First-principles data

When the reaction Zr(NMe2)4 → C8H23N4Zr* + H* (by C-H scission; Zr(NMe2)4 = tetrakis(dimethylamido)zirconium) on clean Mo(110) (slab cell with a surface area of 1.12 nm²) is calculated with r²SCAN+rVV10 (remark: not checked against measurements), the reaction energy (from the separated reactants to the adsorbed products, with the surface annealed) is -4.77 eV.
We ran r²SCAN+rVV10//rev-vdW-DF2 on the surface reaction cyclo[CH(O)CHCH<sub>2</sub>CH<sub>2</sub>CHCH](ads) → chd(ads) + O(ads) on Ir(111) (chd: 1,3-cyclohexadiene) (remark: not checked against measurements) and found that its reaction energy (each species adsorbed separately) is -0.56 eV.
When the etch step *Rh + *F → RhF(g) (the Rh is an adatom, and takes F from the terrace) on Rh(111) with 1.0×10¹⁴ cm⁻² F adsorbed on the terrace (A = 0.99 nm² per surface cell) is calculated with rev-vdW-DF2//r²SCAN+rVV10 (remark: not checked against measurements; its electronic state is in doubt; r2SCAN+rVV10's magnetism here may be an artefact), the reaction energy (to the adsorbed products, before desorption) is -0.14 eV and the reaction energy (to the adsorbed product in its lowest form found) is -0.64 eV.
We ran RPBE//rev-vdW-DF2 on the reaction cyclo[C(CHC)CH(O)CHCHCHCH]* → cyclo[C(CHC)CH(O)CHCCHCH]* + H* on Ru(10-11) (remark: not checked against measurements) and found that its reaction energy (each species adsorbed separately) is -0.07 eV.
When scission of NiF<sub>2</sub>* into NiF* and F* on the (100) face of the δ phase of Ni<sub>2</sub>Si terminated by Ni (axes b < a < c) is calculated with rev-vdW-DF2 (remark: this method puts whole depositions too far uphill; a pose with a barely broken bond is lower), the reaction energy (each species adsorbed separately) is -0.61 eV.
We ran PBE0-D3(BJ) on r²SCAN+rVV10 geometries on the reaction B-N + NH3 → B-NH2 + H-N of one molecule with one B-N bond in sp²-bonded amorphous BN (minimum over the sampled bonds of this type) (remark: the same calculation in r2SCAN+rVV10 missed its lab check on reaction energies; the glass is a bond-switching model) and found that its reaction energy (from the free gas and the empty glass, negative if favourable) is -2.88 eV.
When the reaction O-Hf(NEtMe)3* → O-Hf(NEtMe)(NMeCHMe)* + HNEtMe (hydrogen transfer between ligands; following O-H* + Hf(NEtMe)4 → O-Hf(NEtMe)3* + HNEtMe; the grafted Hf is bonded to one O and one OH of the surface) on α-cristobalite SiO<sub>2</sub>(101) with single silanols (one OH per surface Si) at 4.9 per nm² (lateral cell area of 1.63 nm²) is calculated with ωB97M-V//r²SCAN+rVV10 (remark: not checked against measurements; other bonds change too), the reaction energy (to the separated products) is 1.95 eV, the reaction energy (to the adsorbed products, before desorption) is 0.57 eV and the desorption energy of the gaseous product is 1.38 eV.
When Al(CH<sub>2</sub>CHCH<sub>2</sub>)Cl<sub>2</sub>(a) → Al(CH<sub>2</sub>CHCH<sub>2</sub>)Cl(a) + Cl(a) on IrAl(110)-Al/Ir is calculated with r²SCAN+rVV10//rev-vdW-DF2 (remark: this method puts whole depositions too far uphill), the reaction energy (each species adsorbed separately) is 0.06 eV.
We ran r²SCAN+rVV10//rev-vdW-DF2 on the Ru(OH)_ads → Ru_ads + OH_ads step on the Al-terminated RuAl(100) surface (remark: this method puts whole depositions too far uphill) and found that its reaction energy (each species adsorbed separately) is -0.44 eV.
We ran optB88-vdW//rev-vdW-DF2 on the reaction MoO(OH)* → MoO* + OH* on Si-terminated hexagonal MoSi2(10-11) (remark: this method puts whole depositions too far uphill) and found that its reaction energy (each species adsorbed separately) is 0.24 eV.
We ran optB88-vdW//rev-vdW-DF2 on CH<sub>3</sub>CNHCH<sub>2</sub>(a) → CH<sub>3</sub>CNCH<sub>2</sub>(a) + H(a) on NiSi(111)-Ni/Si (remark: not checked against measurements) and found that its reaction energy (each species adsorbed separately) is -0.41 eV.
We ran r²SCAN+rVV10//rev-vdW-DF2 on the reaction NH<sub>3</sub>* + O* → NH<sub>2</sub>* + OH* on Al-terminated Al<sub>3</sub>Ta(110) (remark: not checked against measurements) and found that its reaction energy (each species adsorbed separately) is -0.25 eV.
When the reaction TaNBr* + H* → TaN* + HBr* on N-terminated ε-TaN(10-11) is calculated with RPBE//rev-vdW-DF2 (remark: this method puts whole depositions too far uphill), the reaction energy (each species adsorbed separately) is 2.88 eV.
When the etch step (*Si)2SiCl2 + Cl(g) → (*Si)SiCl3 + *Si• (Cl• breaking the Si-Si back bond; once the site has reacted with 1 HCl) on Si(100)-(2×1), with one H on each dimer atom (1.18 nm² cell) is calculated with r²SCAN+rVV10 (remark: not checked against measurements; the path was followed in a higher electronic state; without the halogen atom's spin-orbit coupling), the reaction energy (from the separated reactants to the product) is -1.96 eV.
When the reaction HfI4 → HfI3* + I* at a full inhibitor layer of acetylacetone (enol) (bound by Hacac → C5H7O2* + ½ H2; 2.7 per nm²) on bare Cu(111) (1.48 nm² cell) is calculated with rev-vdW-DF2//r²SCAN+rVV10 (remark: not checked against measurements; the inhibitors move aside, over an unknown barrier), the reaction energy (from the separated reactants to the adsorbed products) is -2.76 eV.
We ran RPBE//r²SCAN+rVV10 on the reaction Si (adatom) + Ge (top layer) → Si (top layer) + Ge (adatom) (an adatom's exchange into the top layer) on clean Ge-terminated Si(001)-(2×1) (lateral cell area of 2.36 nm²) (remark: not checked against measurements) and found that its reaction energy is -0.16 eV and its reaction energy (to the product, at the best site found) is -0.32 eV.
We ran RPBE//r²SCAN+rVV10 on the etch step *WOCl3 + *Cl → WOCl4(g) (the W is an adatom, and takes Cl from the terrace) on W(110) with 0.9×10¹⁴ cm⁻² Cl adsorbed on the terrace (A = 1.13 nm² per surface cell) (remark: not checked against measurements) and found that its reaction energy (to the separated products) is 3.49 eV, its reaction energy (to the adsorbed product in its lowest form found) is 1.38 eV and its desorption energy of the gaseous product (from its lowest adsorbed form found) is 2.12 eV.
We ran rev-vdW-DF2 on the surface reaction Al(CH<sub>3</sub>)Cl<sub>2</sub>* → Al(CH<sub>3</sub>)Cl* + Cl* on the Al-terminated γ-TiAl(110) surface (remark: this method puts whole depositions too far uphill) and found that its reaction energy (each species adsorbed separately) is 0.19 eV.